Simulation summary

We ran HSE06 on MnIrO4 (space group I41md) (temperature: 300) and found that its four-phonon scattering rate normalized to the total rate for heat-carrying phonons at 300 K (BTE at the HSE06 level) is 1.7 % and its MFP below which phonons contribute 50% of κ_lat at 300 K (HSE06, BTE) is 184.6 nm. When Ta2Te9 (space group P-1) is calculated with AMSET without the carriers' screening of phonons (r²SCAN's bands fitted to HSE06's, with spin-orbit coupling), the electron mobility at 300 K (AMSET) is 29 cm²/Vs, the AMSET power factor at 300 K and optimal electron doping is 13.3 μW/(cm K²), the AMSET thermopower at n = 10¹⁹ cm⁻³ and T = 300 K is -400 μV/K, the peak dimensionless figure of merit for electron carriers at 300 K with an assumed phonon thermal conductivity κ_ph is 0.33, the electron drift mobility along the second-best axis at T = 300 K from AMSET is 16 cm²/Vs and the intrinsic electron–polar-phonon scattering rate at 300 K is 43.2 per ps.